At the HSE12 level, Fe₆IrSi in No. 166 shows a calculated band gap of 0.0 eV. According to PBEsol, CuAlS₂ in No. 84 has an elastic Debye temperature of 191.3 K. According to r2SCAN, Na₂BaSrB₂O₆ in No. 8 ((100) in-plane biaxial strain of +1%) has an electron effective mass of 0.54 electron masses. According to PBEsol+DMFT, RuCuZn₂ in No. 225 has a largest lasting moment of a d shell in the paramagnet of 0.086 μB, a largest instantaneous moment of a d shell of 1.311 μB and a mass enhancement of the quasiparticles of 1.152. At the MACE-MPA-0 (machine-learned potential) level, Mn₂AgSnS₄ in No. 82 shows a bulk modulus of 48 GPa. According to PBEsol, Co4RuSi5 in P4/m has a density of states within about 0.2 eV of the Fermi level of 0.640 states/eV per atom. At the LDA level, Al4S2Se3Te in Pm (remark: doubtful: it includes the strain energy of another functional's geometry) shows a formation energy of -0.9 eV per atom. At the HSE06 level, Ti₃TaNb₂GeSi₂ in No. 46 shows a calculated band gap of 0.0 eV. According to PBEsol, Ag2Bi2ZrO4Se2 in I4/mmm has an onset of strong absorption (10 per μm) of 1.485 eV, a reflectance at 589 nm of 36.17 %, a refractive index at 589 nm of 3.863, a refractive index at 193 nm of 1.806 and an extinction coefficient at 193 nm of 1.898. According to r2SCAN, NiVO₄ in No. 13 (under uniaxial strain of -0.75% in the [010] direction) has a volume of 9 Å³ per atom. According to PET-OMat-S (machine-learned potential), IrCoNi₂Al₄ in No. 8 has a transverse speed of sound in a polycrystal of 2.823 km/s and an elastic Debye temperature of 406.9 K. According to PET-MAD-S 1.6 (machine-learned potential), SnHg2STe2 in P3m1 has an elastic constant C44 of 11.71 GPa, a Poisson's ratio (Hill average) of 0.365, a longitudinal speed of sound in a polycrystal of 2.526 km/s, a transverse speed of sound in a polycrystal of 1.166 km/s and an elastic Debye temperature of 121.7 K. At the HSE06@PBE level, ferruccite (NaBF4) in Cmcm shows a calculated band gap of 10.3 eV. At the rSCAN level, Cu₇Ag₂ in No. 162 shows a density of states within about 0.2 eV of the Fermi level of 0.239 states/eV per atom. At the r2SCAN level, In₄GaScP₆ in No. 25 shows a density of 4.230 g/cm³, a mean distance to the nearest neighbour of 2.492 Å, a lattice constant a of 4.117 Å, a lattice constant b of 12.43 Å, a lattice constant c of 5.828 Å and a mean distance from the P site to its 4 nearest neighbours of 2.529 Å. At the rVV10 level, C₄H₆O₂ in No. 43 (under 2 GPa pressure) shows an electron effective mass of 1.73 electron masses. At the PET-OMat-S (machine-learned potential) level, NiCd₃ in No. 221 shows a longitudinal speed of sound in a polycrystal of 3.515 km/s, a transverse speed of sound in a polycrystal of 1.311 km/s and an elastic Debye temperature of 168.4 K. At the PBEsol level, FeRuPt₄Ni₄ in No. 99 ((110) in-plane biaxial strain of +1.5%) shows a strain normal to the (110) plane of -1.560 %. At the GFN1-xTB (tight binding) level, tetradymite-type Bi₂Se₂Te (under uniaxial strain of +3.6% in the [0001] direction) shows an energy relative to the unstrained cell of 2.729 meV/atom and a uniaxial stress, positive in tension of 0.839 GPa. According to r2SCAN, RbPbAs in No. 186 has a volume of 36 Å³ per atom. According to r2SCAN, Al₃Sb₂Se in No. 71 has a formation energy of -0.2 eV per atom. According to rev-vdW-DF2, Nb₃S₂Te₄ in No. 156 (under 4.5 GPa pressure) has a volume of 22 Å³ per atom. According to r2SCAN, Cd₃ZnTe₄ in No. 160 has a formation energy of -0.5 eV per atom. At the PBEsol level, MgAuSb in No. 186 (remark: without LO-TO splitting) shows a highest zone-center phonon of 211 cm⁻¹. At the r2SCAN level, CrB-type ScSi (under 8 GPa pressure) shows a density of states within about 0.2 eV of the Fermi level of 0.461 states/eV per atom and a mean Fermi velocity of 4.763 10⁵ m/s. According to r2SCAN+D3(BJ), C₄H₅N₃O₅ in No. 2 ((001) in-plane biaxial strain of -1.2%) (remark: doubtful) has a hole mass (harmonic mean over directions) of 3.556 m_e. At the MACE-MPA-0 (machine-learned potential) level, MnFePt₄Ga₂ in No. 123 shows a shear modulus (Hill average) of 56.86 GPa, a Young's modulus (Hill average) of 154.6 GPa, an elastic constant C11 of 232.7 GPa, an elastic constant C12 of 155.7 GPa, an elastic constant C13 of 158.7 GPa and an elastic constant C33 of 243.3 GPa. At the r2SCAN level, SbSO in No. 139 (under 4 GPa pressure) shows a volume of 17 Å³ per atom. At the BEEF-vdW level, Nb₅Sb in No. 65 shows a density of states within about 0.2 eV of the Fermi level of 0.860 states/eV per atom. At the r2SCAN+rVV10 level, FeIrPdGa in No. 216 shows a volume of 14 Å³ per atom. At the LDA level, CH₄N₂Se in No. 129 (under 2 GPa pressure) shows a calculated band gap of 3.5 eV. According to r2SCAN+SOC, BaIrO2 in Cmcm (+2% biaxial strain in the (010) plane) has a density of states within about 0.2 eV of the Fermi level of 0.421 states/eV per atom, an energy relative to the unstrained cell of 7.041 meV/atom and a mean in-plane stress, positive in tension of 3.058 GPa.